First-principles data

CaNi4Au8 [C2/m], Ga atom occupying an Au lattice site (GaAu) (14-fold site), substituted fraction x = 1/16
functional: PET-OMAD-S (machine-learned potential)
ΔE_sub: -0.65 eV

rutile VO2 [P42/mnm], (110) surface, 12.8 Å film
functional: vdW-DF2
net magnetic moment μ: 0.33 μB/atom

SnGe5 [P3m1], neutral Ge vacancy (site 3 of 10), 48-atom cell, Sn-rich
functional: HSE06
remark: doubtful: it includes the strain energy of another functional's geometry
formation enthalpy: 1.65 eV

CsCl-type RhIn [Pm-3m], Ta atom occupying a Rh lattice site (TaRh), x_Ta = 12.5%
functional: PBEsol
density of states within about 0.4 eV of the Fermi energy: 0.636 states/eV per atom

Mg2CuAl [P4mm]
functional: HSE06
calculated band gap: 0.00 eV

Ca2CuO3 [Immm]
functional: LDA
density of states within about 0.4 eV of the Fermi energy: 0.131 states/eV per atom

Hf4Co2SnSb [P-1]
functional: mBEEF
remark: doubtful: it includes the strain energy of another functional's geometry
formation enthalpy: -0.45 eV atom⁻¹

Hg (0001) [P6_3/mmc], 13.3 Å thick
functional: PBEsol
remark: doubtful
E_vac − EF: 4.61 eV
expt.: Hg (solid): work function 4.49 eV (bulk, stated for liquid or solid)

Ca2Cu3O5 [Cmmm]
functional: HSE06
remark: doubtful: it includes the strain energy of another functional's geometry
formation enthalpy: -1.45 eV atom⁻¹

Ti3NbAl2C2 [P3m1], Zr atom occupying a Nb lattice site (ZrNb), substituted fraction x = 1/4
functional: PBEsol
density of states within about 0.4 eV of the Fermi energy: 0.399 states/eV per atom

TiNb2Ru6Al3 [Immm], (001) surface, 19.4 Å film
functional: PBEsol
E_vac − EF: 4.62 eV

VRh3Ga2 [P4/mmm], Cd atom occupying a Ga lattice site (Cd_Ga), substituted fraction x = 1/8
functional: r2SCAN
ΔE_sub: 1.35 eV

CdIn2SnO6 [R3], neutral O vacancy (VO) (site 1 of 2), supercell of 30 atoms
functional: HSE06
calculated largest spacing between adjacent energy levels near the Fermi level: 1.256 eV
calculated HOMO-LUMO gap: 1.256 eV

TaFeB (10-10) [P-62m], 15.3 Å thick
functional: PBEsol
surface energy: 4.07 J m-2

CdZn2Te3 (100) [Cmc2_1], 6.6 Å thick
functional: r2SCAN
surface energy: 0.27 J m-2

Sc2AgGa [P4/mmm]
functional: HSE06
calculated band gap: 0.00 eV